First-principles data

1. Mg2SiO4 (Fd-3m), Ir substituting for Mg, 1 in 8: PBEsol substitutional energy 7.40 eV
2. hexagonal La1 Mg2 Zn3 (P6/mmm), Cd(Mg) center, 1 in 12: HSE06 substitutional energy -0.17 eV
3. cubic Sn1 Ti3 (Pm-3m), Pb(Ti) center, 1 in 24: PET-OMat-S (machine-learned potential) substitutional energy 0.93 eV
4. ScRhAs (P31m), P substituting for As (next to 6 Rh and 3 Sc), 1 in 9: PBEsol substitutional energy -0.72 eV
5. orthorhombic S4 Se4 Ta1 W3 (Pmm2), Cl(Se) center (next to 3 W), 1 in 8: MS1 (remark: doubtful: it includes the strain energy of another functional's geometry) substitutional energy 0.92 eV
6. orthorhombic Au3 Pt1 (Pmm2), Ni(Au) center (site 1 of 3), 1 in 24: PET-OMat-S (machine-learned potential) substitutional energy 0.27 eV
7. orthorhombic Cu2 Mg1 Se4 Sn1 (Pmn21), Zn(Cu) center, 1 in 8: PET-OMAD-S (machine-learned potential) substitutional energy -0.51 eV
8. monoclinic C4 Ta2 Ti3 (C2/m), Nb(Ta) center, 1 in 6: r2SCAN-L (remark: doubtful: it includes the strain energy of another functional's geometry) substitutional energy 0.06 eV
9. cubic yttrium(III) oxide, Ru(Y) center (site 1 of 2), 1 in 16: LAK (remark: doubtful: it includes the strain energy of another functional's geometry) substitutional energy 8.03 eV
10. Mg2Pd9In (P4/mmm), Sn substituting for In, 1 in 4: r2SCAN+D3(BJ) (remark: doubtful: it includes the strain energy of another functional's geometry) substitutional energy -0.13 eV
11. β-indium(II) selenide (P63/mmc), C(In) center, 1 in 16: rVV10 substitutional energy 4.79 eV
12. tetragonal I1 K5 O2 Pd1 (P4/mmm), Sr(K) center (14-fold site), 1 in 20: PBEsol substitutional energy -0.59 eV
13. RaI4 (P-1), S substituting for I (site 2 of 4), 1 in 24: r2SCAN substitutional energy 1.62 eV
14. WC-type molybdenum monocarbide, Hf(Mo) center, 1 in 18: r2SCAN+SOC (remark: doubtful: it includes the strain energy of another functional's geometry) substitutional energy 0.46 eV
15. tetragonal As2 Ga4 N1 P1 (I-42m), Al(Ga) center, 1 in 16: HSE06 (remark: doubtful: it includes the strain energy of another functional's geometry) substitutional energy -0.72 eV
16. orthorhombic strontium hafnium oxide (Cmcm), Re(Sr) center (8-fold site), 1 in 8: HSE06 (remark: doubtful: the cell's symmetry or starting geometry may have kept it from a lower structure) substitutional energy 9.00 eV
17. tetragonal Au2 Nb3 (I4/mmm), Li(Au) center, 1 in 10: PET-OMAD-S (machine-learned potential) substitutional energy 0.53 eV
18. trigonal Mo1 Nb2 S8 Zr1 (P3m1), Ta(Nb) center (site 1 of 2), 1 in 6: HSE06 (remark: doubtful: it includes the strain energy of another functional's geometry) substitutional energy -0.02 eV
19. YAu4 (C2/m), Ag substituting for Au, 1 in 24: r2SCAN+SOC (remark: doubtful: it includes the strain energy of another functional's geometry) substitutional energy 0.29 eV
20. trigonal Ge9 Pd25 (P-3), Pt(Pd) center (next to 3 Ge and 9 Pd), 1 in 25: PBEsol substitutional energy 0.21 eV
21. tetragonal Ag2 Cs2 S4 Ti1 (P42/mcm), Sb(Ti) center, 1 in 4: BLYP (remark: doubtful: it includes the strain energy of another functional's geometry) substitutional energy 5.21 eV
22. HfCo2NiSi5 (P3m1), Sn substituting for Si (site 5 of 5), 1 in 20: rev-vdW-DF2 (remark: doubtful: it includes the strain energy of another functional's geometry) substitutional energy 1.35 eV
23. As2Te3 (P-1), S substituting for As, 1 in 14: MACE-MPA-0+D3(BJ) (machine-learned potential) substitutional energy 0.49 eV
24. NpCu2Ge2 (I4/mmm), Ag substituting for Cu, 1 in 10: LDA (remark: doubtful: it includes the strain energy of another functional's geometry) substitutional energy 0.60 eV
25. D019 Ni3Sn, Ag(Sn) center, 1 in 6: SevenNet-l3i5 (machine-learned potential) substitutional energy 1.38 eV
26. Cu2ZnSnS4 (I-42m), Be substituting for Sn, 1 in 4: SevenNet-0 (machine-learned potential) substitutional energy -0.67 eV
27. L21 VRu2Ga, Fe(Ru) center, 1 in 16: PBEsol substitutional energy 0.38 eV
28. cubic Cu2 O1 Ti4 (Fd-3m), Cd(Cu) center, 1 in 8: r2SCAN substitutional energy 1.23 eV
29. orthorhombic Ga3 Y4 Zn1 (Pmm2), Sn(Ga) center (site 3 of 3), 1 in 12: r2SCAN+SOC (remark: doubtful: it includes the strain energy of another functional's geometry) substitutional energy -0.23 eV
30. cubic vanadium metal (Im-3m), Ti(V) center, 1 in 32: PET-OMAD-S (machine-learned potential) substitutional energy 0.27 eV
31. orthorhombic Si3 Ti2 (Fmmm), Sb(Si) center (site 1 of 2), 1 in 18: r2SCAN substitutional energy 0.48 eV
32. ζ′-Au5Sn, Ta(Au) center (next to 10 Au and 2 Sn), 1 in 20: SevenNet-l3i5 (machine-learned potential) (remark: doubtful: it relaxed to a cell whose proportions differ from the given one's by over 8%) substitutional energy 0.49 eV